Computed values

MgGa2 (space group No. 65) / r2SCAN / E_f: -0.07 eV per atom [expt.: MgGa2 (phase not stated): formation enthalpy = -34.2 kJ/mol, or -0.11815 eV/atom (referred to solid Mg and solid Ga)]
WFeRu2 (space group No. 123) / r2SCAN / E_f: 0.07 eV per atom
Hf3N (space group P6322) / r2SCAN / E_f: -1.05 eV per atom
Ba7AsS5 (space group Cmcm) / r2SCAN+rVV10 / E_f: -2.12 eV per atom
Ca4MnN4 (space group No. 2) / r2SCAN / E_f: -0.96 eV per atom
Ni2ZrGa (space group No. 194) / r2SCAN / E_f: -0.61 eV per atom
C13H12O3 (space group No. 4) / r2SCAN+rVV10 / E_f: -0.18 eV per atom
Na2Rh2ZrO6 (space group C2/m) / r2SCAN / E_f: -1.93 eV per atom
ordered V2In0.5Al0.5 (space group No. 123) / r2SCAN / E_f: -0.12 eV per atom
NbMn2Co3 (space group Cmmm) / r2SCAN / E_f: -0.20 eV per atom
Sr2Ni4InGe3 (space group No. 115) / r2SCAN / E_f: -0.42 eV per atom
LaGa5 (space group I4/mmm) / r2SCAN / E_f: -0.47 eV per atom
Mn3Pd12Pt (space group P4/mmm) / r2SCAN / E_f: -0.28 eV per atom
PdPtBr6 (space group No. 162) / r2SCAN+rVV10 / E_f: -0.31 eV per atom
C32H40N2O4 (space group No. 1) / r2SCAN+rVV10 / E_f: -0.19 eV per atom
NaCu3O2 (space group No. 72) / r2SCAN / E_f: -0.77 eV per atom
ScHf2Sn (space group No. 63) / r2SCAN / E_f: -0.44 eV per atom
TaMnFeCo (space group No. 216) / r2SCAN / E_f: -0.12 eV per atom
Zr3AuN (space group Cmcm) / r2SCAN / E_f: -1.15 eV per atom
RuSn2 (space group I4/mcm) / r2SCAN / E_f: -0.09 eV per atom
Ca2RuSn3 (space group No. 194) / r2SCAN / E_f: -0.48 eV per atom
ZnBeSe2 (space group R3m) / r2SCAN / E_f: -0.85 eV per atom
Hf8C3N4 (space group No. 12) / r2SCAN / E_f: -1.50 eV per atom
Rb2TlCaCl5 (space group P4/mmm) / r2SCAN+rVV10 / E_f: -2.18 eV per atom